formula, space group, case, experiment, functional, remark, result
Ti2NbZn, "I4/mmm, no. 139", "(100)-oriented surface, film 7.9 angstroms in thickness", -, r2SCAN, -, vacuum work function 4.12 eV
InNiGe, "F-43m, no. 216", "(110)-oriented surface, film 4.2 angstroms in thickness", -, PBEsol, -, E_surf 1.01 J m⁻²
In4GaAs3Sb2, "Cm, no. 8", "(010)-oriented surface, film 4.4 angstroms in thickness", -, r2SCAN+SOC, doubtful: it includes the strain energy of another functional's geometry, E_surf 0.41 J m⁻²
YZnGa3, -, "(100) film, about 8 Å thick", -, PBEsol, doubtful, density of electronic states g(E) within roughly 0.2 eV on either side of the Fermi level 0.321 states/eV per atom
ordered Si0.5Ge0.5, "P-6m2, no. 187", "(0001)-oriented surface, H-terminated 19.3 Å slab", -, r2SCAN, -, z_max − z_min of the non-H nuclei in the slab 16.83 Å; shortest distance between non-H atoms 2.364 Å
SrAuP, P63/mmc, "(11-20) surface, 8.6 Å film", -, PBEsol, -, ionization energy 3.62 eV
Ca2Zn4GeSi3, C222, "In substituting for Si (5-fold site), 1 in 9", -, vdW-DF2, -, density of electronic states g(E) within roughly 0.4 eV on either side of the Fermi level 0.221 states/eV per atom
Ba2Au5Sb2As, "P-4m2, no. 115", -, -, PET-OMat-S (machine-learned potential), -, formation energy from the elements -0.49 eV/atom
CaCuAs, "P31m, no. 157", "Co on the Cu site, on 1 of 9 sublattice sites", -, PBEsol+DMFT, -, maximum dynamically screened moment of a d shell in the paramagnetic state 1.868 Bohr magnetons; largest instantaneous d-shell magnetic moment 1.972 Bohr magnetons
RhCo3Al4, "P4/mmm, no. 123", -, -, LDA, -, density of electronic states g(E) within roughly 0.4 eV on either side of the Fermi level 0.459 states/eV per atom
ordered Ga0.75Al0.25Sb, "Amm2, no. 38", "As on the Sb site (next to 4 Ga), on 1 of 16 sublattice sites", -, PBEsol, -, calculated E_LUMO − E_HOMO 0.015 eV
Y3Ni2Zn, "P4/mmm, no. 123", "neutral Y vacancy (next to 8 Ni and 6 Y), vs. pure elements, 24 atoms/cell", -, HSE06, doubtful: it includes the strain energy of another functional's geometry, energy of formation 2.15 eV
CdTe, "Pbca, no. 61", -, "CdTe (F-43m): formation enthalpy = -0.479 eV/atom (single crystal, 298 K)", MACE-MPA-0 (machine-learned potential), -, formation energy from the elements -0.45 eV/atom
AuF2, Cmce, -, -, rVV10, -, average volume per atom 15.7 Å3/atom
keatite (SiO2), "P43212, no. 96", "P on the Si site (site 1 of 2), on 1 of 12 sublattice sites", -, HSE06, doubtful: it includes the strain energy of another functional's geometry, substitution energy E_sub 6.31 eV
Ba2LaHfO6, "C2/m, no. 12", "Nb on the Hf site, on 1 of 4 sublattice sites", -, r2SCAN, -, lattice parameter a 10.62 Å; cell parameter along the b axis 6.135 Å; unit cell dimension c 6.211 Å; average nearest-neighbor distance at the 6-coordinate dopant site 2.005 Å; change in average atomic volume -0.675 %